- SnS-type SnSiTe2 monolayer, SiTe side up and SnTe side down, displacement rotated to the zigzag direction, cell fixed to the polar phase: r2SCAN+rVV10 (remark: not checked against measurements) energy relative to the polar phase 183.92 meV per 4-atom cell
- In2O3 with an amorphous structure, O atom (bonded to 4 In at 2.12 to 2.42 Å), undefected host, quenched structure no. 6: r2SCAN with semicore states (remark: such values missed their lab check; a learned potential made the glass) ¹⁷O QCC (C_Q) 1.65 MHz